Simulation summary

With transition-state theory with Eckart tunneling on ωB97M-V//ωB97X-D3(BJ), we obtain for the gas-phase ligand exchange Cu(P(CH3)3)(acac) + Zn(C2H5)2 → Cu(P(CH3)3)(C2H5) + Zn(C2H5)(acac) (acac: acetylacetonate) (remark: not checked against measurements; a lower saddle may exist; overstated, as the saddle lies below the reactants; another path may be far faster) a log10(k_∞/cm³ molecule⁻¹ s⁻¹) at 100 °C of -13.6, a log10(k_∞/cm³ molecule⁻¹ s⁻¹) at 200 °C of -14.4, a log10(k_∞/cm³ molecule⁻¹ s⁻¹) at 300 °C of -14.8 and a log10(k_∞/cm³ molecule⁻¹ s⁻¹) at 400 °C of -15.1.

Calculations on an O atom (bonded to 1 Ga and 3 Zn; to 1 Ga and 2 Zn without the defect; 3.69 Å from the defect) at an O vacancy (charge +2; the missing O was bonded to 1 Ga and 2 Zn; nearest metals Zn at 2.1 Å, Zn at 2.1 Å, Ga at 2.5 Å, Zn at 2.9 Å and Zn at 3.3 Å) in amorphous gallium-zinc oxide (1:2 Ga:Zn) with HSE06 on r2SCAN geometries (remark: such values missed their lab check; a learned potential made the glass; includes a lasting rearrangement of the glass) yield a ¹⁷O QCC (C_Q) of -3.22 MHz.

With r2SCAN+rVV10, we obtain for initially bare rutile GeO2(110), after replacing 3.7 O per nm² by 2 F each (1.07 nm² cell) (remark: sensitive to the slab's thickness) a ⟨q_Bader⟩, added F, CN_Ge = 1 of -0.71 e and a r(F-Ge), average bond length for added F atoms bonded to 1 Ge of 1.727 Å.

With LAK on r2SCAN geometries, we obtain for an O atom (bonded to 1 Ga and 2 Zn; 2.77 Å from the defect) at an O vacancy with one H 2.3 Å away (charge -1; as H on metal; the missing O was bonded to 1 Ga and 3 Zn; the metals nearest to the vacant site are Zn at 1.3 Å, Ga at 1.5 Å, Zn at 2.0 Å, Zn at 2.4 Å and Zn at 3.5 Å) in amorphous gallium-zinc oxide (1:5 Ga:Zn) (remark: such values missed their lab check; a learned potential made the glass; metals trap two of the electrons, and in HSE06 such forms are almost never as stable as charge +1) a ¹⁷O QCC (C_Q) of 4.23 MHz.

Calculations on a freestanding (10-10)-oriented film of wurtzite ZnO (P63mc, 6 cation layers thick) (p(2×1), clean surfaces, 1 substitutional In at Zn sites with 1 N at O sites per 34 Å² cell, dopants in the surface cation layer) with LDA on r2SCAN+rVV10 geometries (remark: not checked against measurements) yield a solution energy (taking up bixbyite In2O3 and NH3 and giving off wurtzite ZnO and H2O) of 1.465 eV per In and a doping-induced shift of the dopant-side vacuum level relative to the far-side vacuum level of -0.07 eV.

With rev-vdW-DF2, we obtain for CHCCO on the (100) surface of rhodium a q_Bader(ads) of -0.41 e, a ΔWF on adsorption, 1.16 nm² per adsorbate of 0.09 eV and an ω_max of the adsorbate (harmonic) of 2985 1/cm.

With RPBE on r2SCAN geometries, we obtain for a sodium interstitial defect (Na_i) in orthorhombic dinickel silicide (Ni2Si) (Pnma) (remark: not checked against measurements; the whole cell distorts, so it may depend on the cell's size; it pushes an atom of Ni off its site) a solution energy of Na relative to bulk Na of 4.93 eV.

With rev-vdW-DF2, we obtain for an ordered monolayer of the carboxylic acid C13H26O2 (R-COOH → RCOO* + ½ H2, R = dodecyl) on bare Cu(110) substrate (4.46 molecules/nm², 2 per cell) (remark: not checked against measurements; a thicker slab binds a little more weakly) an energy of reaction per attached molecule starting from the unfunctionalised substrate and the gas (negative if downhill) of -2.09 eV and a reaction energy per unit area relative to the uncoated surface and gas-phase molecules (negative = favorable) of -9.3 eV/nm².

With rev-vdW-DF2, we obtain for MoO2Cl2* → MoOCl2* + O* on Mo(110) precovered with 3.6 CH3/nm² (slab cell with a surface area of 1.12 nm²) a zero-point energy correction to the forward activation energy of -0.01 eV.

With DFT-PBEsol, we obtain for the band of the Si-O stretch of OH bonded to Si and Zn (one mode per cell) at the reacting site before the step Zn-O-H* + HfCl4 → Zn-O-HfCl3* + HCl (earlier: ZnMe2 binds at O-H and loses Me as CH4, then H2O replaces the grafted group's Me with OH, releasing CH4) on α-cristobalite SiO2(101) with 4.9 single silanols per nm² (1.6 nm² cell) (remark: such values missed their lab check in r2SCAN+rVV10) a harmonic frequency of 841 1/cm.

Calculations on the reaction O-H* + SiH2Me2 → O-SiHMe2* + H2 (first ligand exchange) on hydroxylated m-HfO2(-111) slab carrying 2.3 terminal OH and 2.3 bridging OH groups per square nanometre (A_cell = 1.31 nm²) with HSE06-D3(BJ)//r2SCAN+rVV10 (remark: r2SCAN+rVV10 missed its lab check on barriers; a higher saddle may lie on the way; other bonds change too) yield an intrinsic activation energy (adsorbed state to transition state) of 0.90 eV, a transition-state energy relative to the separated reactants of 0.05 eV, an E(TS) − E(adsorbed products) of 0.82 eV and an overall barrier for reaction and desorption, taken as the largest uphill energy difference from any earlier to any later state of 0.90 eV.

With DFT-r2SCAN, we obtain for an O vacancy near the interface of amorphous ZrO2 on amorphous SiO2 (0.6 Å into the amorphous ZrO2 from interface 2, at a site bonded to 1 Si + 2 Zr) (remark: one site in one model; a nearby site is lower; a lower state of another sort isn't counted; includes a wider rearrangement of the stack; not converged with the cell's size; the same calculation in HSE06 missed its lab check) a disproportionation energy U_eff for 2 D^q → D^(q+1) + D^(q−1), q = 0 of 2.07 eV.

Calculations on a free-standing 0.58 nm diameter [110] nanowire of Nb3Al (Pm-3n) (11 atoms per repeat, as Al3Nb8) with PBEsol on rescaled r2SCAN geometries (remark: not checked against measurements; partly reconstructed from the ideal cut) yield an energy per atom relative to the bulk crystal at 0 K (excess atoms referenced to Al metal) of 1.790 eV atom⁻¹ and a surface energy per nominal area at 0 K (excess atoms referenced to Al metal) of 2.39 J/m^2.

Calculations on polar orthorhombic (Pca21) Hf0.75Zr0.25O2 with Ge on 6.25% of the cation sites (no applied stress, one quasirandom Hf23Zr7Ge2O64 supercell, single-domain homogeneous reversal by way of the T phase (P4_2/nmc)) with r2SCAN+rVV10 (remark: this method missed its lab check; real films switch at far lower fields) yield an E_c (intrinsic, max. path slope, forward) of 9.8 MV/cm and an intrinsic coercive field for backward switching, from the steepest slope of the energy path of 11.3 MV/cm.

With DFT-HSE06, we obtain for Cd on Ga's site in wurtzite GaN (P63mc) (charge 0, spin 1/2, about Cs symmetry, nucleus: N with 3 Ga at 1.90 to 1.92 Å and 1 Cd at 2.14 Å, 3.56 Å from the atom with the most spin, mean of 2 alike) a p contribution to the site's PAW-sphere spin magnetisation of 0.040 electrons.

With HSE06+D3(BJ)//r2SCAN+rVV10, we obtain for Zn_6/ML-MoSe2 (ML = monolayer) (lowest-energy geometry found, no chemical reaction with the support) (remark: the same calculation in r2SCAN+rVV10 missed its lab check; a larger cell may hold a lower, longer shape) an energy released per atom when isolated adatoms aggregate into the cluster (positive if exothermic) of 0.18 eV, a cluster binding energy per atom with respect to atoms in vacuum (> 0 if bound) of 0.62 eV and a reaction energy for dissociation into adsorbed fragments of 4 and 2 atoms of 0.89 eV.

With r2SCAN on r2SCAN+rVV10 geometries, we obtain for a C atom (bonded to 3 H and C; one of 4 alike) of intact adsorbed SiH3(NiPr2) on distorted form of the adsorbate-free c-TaN(100) surface (adsorbate coverage of 0.65 per nm²) (remark: the thin slab distorts; the surface is metastable, as it has a lower form; at best metastable, as a reacted form is lower; the hole is probably overscreened in this small cell) a Bader charge of C with the core hole (hole charge included) of -1.12 e and an extra electrons in the adsorbate's Bader volumes with the core hole relative to the ground state (overestimate of charge transfer) of 0.38.

Calculations on an O atom (bonded to C; O-C 1.14 Å) of intact adsorbed Mo(CO)6 on clean hexagonal La2O3(0001) (adsorbate coverage of 0.83 per nm²) with r2SCAN ΔSCF on r2SCAN+rVV10 geometries (remark: its lab check passed, but had no case like this; the substrate's O line converged slowly; a bond of the surface opens; a little less sure, as it converged slowly) yield a ΔE_B(O 1s) relative to the substrate line of 4.94 eV and a final-state term of ΔE_B(O 1s) relative to the substrate peak of 1.10 eV.

With rev-vdW-DF2, we obtain for the band of the twist of CH2 bonded to two C (mixed with the rock of CH3 bonded to C; one mode per cell) at the reacting site after the step O-H* + Ru(EtCp)2 → O-Ru(EtCp)* + EtCpH on (0001)-oriented α-Al2O3 with a hydroxylated surface (15.3 bridging OH sites/nm²) (1.4 nm² per periodic cell) (remark: not checked against measurements; the product may have lower forms) an IR intensity per cell with the field normal to the surface of 0.3 km/mol.

With r2SCAN+rVV10, we obtain for an m-phase (P21/c) ZrO2(001) capacitor with Rh(110) top and bottom electrodes shorted together (8 cation planes thick, clamped to the polar phase's lattice, twofold axis a along the polar phase's long axis, fcc Rh strained to fit the film, abrupt single-domain model, at the wider of its two interfaces) (remark: not checked against measurements) a distance between the film's outermost cation plane and the first electrode plane of 2.60 Å, an interface-plane rumpling on the electrode side of 0.19 Å, a Bader charge per unit area of the electrode half nearer the interface of 0.07 e/nm², an average net charge on the film's outermost oxygen atoms from Bader analysis of -1.20 e and a largest outward offset of the film's O from its terminal cation layer of 1.18 Å.

With DFT-HSE06, we obtain for titanium replacing aluminum (TiAl) in wurtzite aluminum nitride (charge -1, spin 1, about C3v symmetry, nucleus: Al with 4 N at 1.85 to 1.92 Å, 2.93 Å from the atom with the most spin, mean of 3 alike) (remark: the isotropic part lacks core polarization) a ²⁷Al principal hyperfine constant A_ii (smallest in magnitude) of 6.33 MHz, a principal ²⁷Al hyperfine coupling of second-largest magnitude of 7.00 MHz and a principal ²⁷Al hyperfine coupling of largest magnitude of 7.77 MHz.

With optB88-vdW on rev-vdW-DF2 geometries, we obtain for an ordered monolayer of the carboxylic acid C9H18O2 (R-COOH → RCOO* + ½ H2, R = octyl) on bare Ni(111) substrate (4.81 molecules/nm², 1 per cell) (remark: not checked against measurements; uncertain by about 0.2 μB) an adsorbate-induced shift in the spin moment of the FM slab of 0.2 μB per molecule.

Calculations on an O vacancy with 2 N in place of 2 O beside it near the interface of amorphous HfO2 on amorphous SiO2 (0.3 Å from interface 1 on the amorphous HfO2 side) with DFT-r2SCAN (remark: one site in one model; shallow levels aren't counted; involves a charge at which two N have bonded as N2 or its anion; the defect moves or rebonds away from this site; includes a wider rearrangement of the stack) yield a most stable defect charge state with the Fermi energy at the amorphous HfO2 valence-band edge of 6 e and an equilibrium charge state at E_F = E_C in a-HfO2 of -2 e.

With r2SCAN+rVV10 on r2SCAN geometries, we obtain for mode I cleavage on (101) in tetragonal niobium trialuminide (NbAl3) (I4/mmm) (D0₂₂, cleaved between planes 0.87 Å apart, Al-terminated on both sides) (remark: not checked against measurements; r2SCAN probably overstates the clean faces' magnetism) a work of cleavage into two relaxed (1×1) surfaces of 4.98 J/m^2, an ideal work of separation W_sep to create two unrelaxed surfaces of 5.08 J/m^2 and a peak cohesive stress in unrelaxed cleavage, approximated by the stress at r2SCAN's peak-stress opening of 29.3 GPa.